Computed values

When the gas-phase dissociative ionization e⁻ + BMe2Et → BMe2⁺ + C2H5 + 2 e⁻ is calculated with B2GP-PLYP-D3(BJ)//ωB97X-D3(BJ) (remark: not checked against measurements), the thermochemical threshold energy at 0 K is 10.15 eV.
When the gas-phase dissociative ionization e⁻ + ZnH(OH) → ZnH + OH⁺ + 2 e⁻ is calculated with B2GP-PLYP-D3(BJ)//ωB97X-D3(BJ) (remark: not checked against measurements), the thermochemical threshold energy at 0 K is 17.28 eV.
We ran ωB97M-V//ωB97X-D3(BJ) on the gas-phase dissociative ionization e⁻ + PdCp(NH2) → Pd(NH2)⁺ + Cp + 2 e⁻ (remark: not checked against measurements) and found that its thermochemical threshold energy at 0 K is 9.85 eV.
When the gas-phase dissociative electron attachment e⁻ + AlMe2(O2CH) → AlMe2⁻ + O2CH is calculated with ωB97M-V//ωB97X-D3(BJ) (remark: not checked against measurements), the thermochemical threshold energy at 0 K is 5.22 eV.
When the gas-phase dissociative electron attachment e⁻ + ZnEtCl → ZnCl + C2H5⁻ is calculated with CCSD(T)//ωB97X-D3(BJ) (remark: not checked against measurements), the thermochemical threshold energy at 0 K is 3.32 eV.
When the gas-phase dissociative electron attachment e⁻ + BCl2(NH3) → BCl(NH3)⁻ (as loosely held pieces) + Cl is calculated with ωB97M-V//ωB97X-D3(BJ) (remark: not checked against measurements), the thermochemical threshold energy at 0 K is 4.35 eV.
When the gas-phase dissociative electron attachment e⁻ + PEt → P + C2H5⁻ is calculated with CCSD(T)//ωB97X-D3(BJ) (remark: not checked against measurements), the thermochemical threshold energy at 0 K is 2.73 eV.
We ran CCSD(T)//ωB97X-D3(BJ) on the gas-phase dissociative ionization e⁻ + AsH2(tBu) → AsH2⁺ + tBu + 2 e⁻ (remark: not checked against measurements) and found that its thermochemical threshold energy at 0 K is 11.78 eV.